Simulation summary

r2SCAN predicts that Nb3MoMn2 (P4/mmm) has a width of the hyperbolic frequency range of 0.00 eV and an average interband contribution to Im(ε) in the 800–2500 nm range of 62. r2SCAN predicts that La2RuPt3Ga4 (P-4m2) has a width of the hyperbolic frequency range of 0.00 eV and an average interband contribution to Im(ε) in the 800–2500 nm range of 36. r2SCAN predicts that SrNi2Rh (R3m) has a width of the hyperbolic frequency range of 0.00 eV and an average interband contribution to Im(ε) in the 800–2500 nm range of 33. r2SCAN gives Cu3TeS2 (C2/m) a width of the hyperbolic frequency range of 0.00 eV and an average interband contribution to Im(ε) in the 800–2500 nm range of 27.